First-principles data

Crystal, Symmetry, Method, Density of states N(E) averaged over approximately EF ± 0.4 eV [states/eV per atom]
orthorhombic Hf4BN2, Cmcm, DFT-LDA, 0.394